According to HISS+SOC, the neutral Ar interstitial (Arᵢ) in Ge1 I1 O6 Rb1 [P312] (27-atom cell) has a theoretical max. energy gap near E_F of 5.711 eV and a theoretical HOMO-LUMO energy gap ΔE_HL of 5.711 eV.

At the DFT (r2SCAN) level, neutral Mg on the Nb site (Mg_{Nb}) in Mg1 Nb1 Zn2 [P4/mmm] (32-atom cell, from the pure elements) shows a formation energy E_f of 0.45 eV.

At the vdW-DF level, neutral Al on the Rh site (Al_{Rh}) in Al4 Cu2 Rh1 [Cmmm] (42-atom cell, from the pure elements) (remark: doubtful: it includes the strain energy of another functional's geometry) shows a formation energy E_f of 3.07 eV.

According to hybrid DFT (HSE06), a (001)-oriented surface of Hf1 In2 O5 [Cmcm] (10.7 Å film) has a theoretical lowest direct bandgap of 3.567 eV.

At the SOGGA level, a (010)-oriented surface of pseudobrookite Sc₂TiO₅ (10.2 Å film) shows a surface energy σ of 1.13 J/m2.

At the DFT (r2SCAN) level, a neutral B vacancy in Co4B6O13 [I-43m] (46-atom cell) (remark: not the ground state) shows a theoretical max. energy gap near E_F of 0.654 eV and a theoretical HOMO-LUMO energy gap ΔE_HL of 0.000 eV.

According to rVV10, Br substituting for Se in 1T-VSe2 [P-3m1] (1 in 18) has a lattice parameter along the a axis of 3.410 Å, a length of lattice vector c of 6.212 Å, an avg. dopant–NN distance (3 neighbors) of 2.702 Å and a change in average atomic volume of 0.195 %.

According to DFT (r2SCAN), a Nb-for-Hf substitution (Nb_{Hf}) in Hf1 Ir2 Y1 [P4/mmm] (1 in 8) (remark: doubtful: two programs disagree under PBEsol) has a length of lattice vector c of 7.250 Å.

According to r2SCAN+rVV10, a (101)-oriented surface of Ir5 Ta4 Zn1 [P4/mmm] (11.4 Å film) (remark: doubtful: it includes the strain energy of another functional's geometry) has a surface energy σ of 3.28 J/m2.

At the DFT (r2SCAN) level, Sb1 Si1 V1 [P4/nmm] shows an average volume per atom of 16.3 Å3/atom.

At the r2SCAN+SOC level, neutral Te on the Sn site (Te_{Sn}) (next to 6 Se) in Ag1 Se3 Sn2 Te1 [R3̄m] (28-atom cell) shows a DOS within ~0.4 eV of E_F of 0.396 states/eV per atom.

According to DFT (r2SCAN), the (11-20) surface of Hf4CN3 [P-3m1] (7.9 Å film) has a DOS within ~0.2 eV of E_F of 0.485 states/eV per atom.

At the vdW-DF3-opt1 level, a B-for-N substitution (B_{N}) in δ′-NbN [P6₃/mmc] (1 in 18) shows an energy of substitution of 2.10 eV.

At the r2SCAN+D3(BJ) level, L12 NbRu3 [Pm-3m] shows a DOS within ~0.4 eV of E_F of 1.039 states/eV per atom.

At the DFT-LDA level, a S-for-As substitution (S_{As}) (site 2 of 3) in As3 In8 Sb5 [Cm] (1 in 9) (remark: doubtful: it includes the strain energy of another functional's geometry) shows an energy of substitution of -0.42 eV.

According to DFT (PBEsol), a (001)-cut slab of Ca1 La1 Si2 (about 13 Å thick (on the ordered crystal's own axes)) has a DOS within ~0.2 eV of E_F of 0.482 states/eV per atom.

At the GAM level, Y8ZnTe4Se3 [R-3m] shows a DOS within ~0.4 eV of E_F of 0.467 states/eV per atom.

According to DFT-LDA, Au substituting for Ir in IrRhIn2 [Fm-3m] (1 in 8) has a DOS within ~0.4 eV of E_F of 0.549 states/eV per atom.

At the LAK level, a (100)-oriented surface of As1 B3 N2 [I4̄m2] (8.5 Å film) (remark: doubtful: it includes the strain energy of another functional's geometry) shows a surface energy σ of 0.26 J/m2.

At the rev-vdW-DF2 level, Pd substituting for Au in Au2Zn3 [P-3m1] (1 in 18) shows a DOS within ~0.4 eV of E_F of 0.340 states/eV per atom.

At the HSE03 level, the (100) surface of MnZrS3 [P21/m] (13.9 Å film) shows a largest single-site spin moment (m_max) of 4.461 μB.

At the DFT (r2SCAN) level, a (112̄0)-oriented surface of Cs3 K2 Rb1 Sb2 [P3m1] (6.1 Å film) shows a theoretical lowest direct bandgap of 0.305 eV.

According to DFT (r2SCAN), a W-for-Nb substitution (W_{Nb}) (site 1 of 2) in Mo3 N4 Nb1 [P3m1] (16.7% W) has a DOS within ~0.4 eV of E_F of 0.352 states/eV per atom.

According to DFT (PBEsol), a (100)-cut slab of Ge2 Pd7 Sc1 (about 8 Å thick (on the ordered crystal's own axes), with Ni for the outermost Pd) (remark: doubtful: the cells may differ in a second way, such as a distortion that only some of them made, so their differences needn't come from the stated change) has a DOS within ~0.2 eV of E_F of 0.572 states/eV per atom.